LiZrPdAl (F-43m) | WC | theoretical smallest direct gap: 1.029 eV
ZrSn (P4/mmm) | LDA | energy of formation: -0.51 eV per atom
MgAg2Al2 (C2/m), (001) in-plane biaxial strain of +3.6% | LDA (remark: doubtful) | energy relative to the unstrained cell: 14.16 meV/atom
CaAuAl (P4/nmm) | GGA-PBEsol | density of states within about 0.2 eV of the Fermi level: 0.513 states/eV per atom | Drude plasma energy (mean over directions): 5.388 eV | Drude plasma energy (in the basal plane): 6.305 eV | Drude plasma energy (along c): 2.752 eV | resistivity times mean free path, ρλ (mean over directions): 12.13 10⁻¹⁶ Ω m² | resistivity times mean free path, ρλ (in the basal plane): 9.058 10⁻¹⁶ Ω m²
Cu2ZnI4 (P-42m) | HSE06 | lowest optical phonon at the zone centre (negative if imaginary): 48.34 cm⁻¹
SrPtSi3 (I4mm) | OFR2 | volume: 18.4 Å³ per atom
Zr2GeC (R3m) | r2SCAN-L | volume: 16.6 Å³ per atom
CaScNi2As2 (P-3m1) | vdW-DF-C09 | density of states within about 0.2 eV of the Fermi level: 0.680 states/eV per atom